Simulation summary

Calculations on a free-standing (100) film of 6 cation layers cut from antipolar orthorhombic (Pbca) HfO2 (indexed on a 10.0 × 5.2 × 5.0 Å cell, with 2 H2O taken up on each face per 26 Å² cell) with one-shot HSE06 on r2SCAN+rVV10 orbitals and geometries (remark: not checked against measurements; sensitive to the arrangement of H; the k-mesh can miss a band edge) yield an ionization energy averaged over both surfaces of 8.12 eV, a mean electron affinity of the two faces of 1.83 eV and a computed band-gap energy (counting any surface states) of 6.29 eV.
Calculations on a T-phase (P42/nmc) ZrO2 (110) film with 8 layers of metal ions and vacuum on both sides (indexed with a = 3.6 Å, b = 3.6 Å, c = 5.2 Å, 2 × (O → 2 F) per 26 Å² surface cell on each side) with r2SCAN+rVV10 (remark: the same calculation in HSE06 missed its lab check; it may have no barrier to the lower form; only metastable; the k-mesh can miss a band edge) yield a bulk-referenced ionization potential (average of the two surfaces) of 8.21 eV.
With r2SCAN+rVV10, we obtain for an M-phase (P21/c) Hf0.5Zr0.5O2 (011) film with 4 layers of metal ions and vacuum on both sides (Hf/Zr/Hf/Zr plane sequence, bare faces) (remark: the same calculation in HSE06 missed its lab check; the k-mesh can miss a band edge) a bulk-referenced ionization potential (average of the two surfaces) of 6.34 eV.